Simulation summary

1. diantimony tritelluride [No. 12], H at an interstitial site (H_i): r2SCAN+rVV10, against HSE06's band edges formation energy of H_i⁺ at the VBM 0.96 eV